crystal & space group & method & result \\
\hline
Mg4Co2PtO8 & I4/mmm & r2SCAN+U & volumetric mass density 5.84 g cm⁻³ \\
orthorhombic KB$_2$F$_7$ & P2$_1$2$_1$2 & GGA-PBE & volumetric mass density 1.60 g cm⁻³; formation energy with respect to competing phases 4 meV per atom; cohesive energy 5.09 eV atom⁻¹ \\
Cs2BeCoO4 & F-43m & r²SCAN & ΔE$_f$ -1.75 eV atom⁻¹ \\
hexagonal EuOs$_3$B$_2$ & P6/mmm & r²SCAN & ΔE$_f$ -0.21 eV atom⁻¹ \\
tetragonal TlAuS$_2$ & P4/mbm & r²SCAN & volumetric mass density 7.67 g cm⁻³; formation energy with respect to competing phases 12 meV per atom; cohesive energy 3.10 eV atom⁻¹ \\
orthorhombic BaGeOTeSe & P2$_1$2$_1$2$_1$ & HSE06+D3 & ΔE$_f$ -1.54 eV atom⁻¹ \\
fergusonite lutetium niobate & C2/c & HSE & calculated energy gap 5.23 eV \\
triclinic CoFe$_3$O$_6$ & P$\bar{1}$ & HSE & average volume per atom 10.9 Å³/atom \\